DFT results

Be4Mg3Te7 (C2) | HSE06 | calculated band gap: 2.84 eV
TaMoN2 (P63/mmc) | r2SCAN | calculated band gap: 0.00 eV
PbTa7O19 (P-6c2) | HSE06 | calculated band gap: 0.00 eV
CsBa3(CN2)(N3)F4 (P-421m) | HSE06 | calculated band gap: 4.08 eV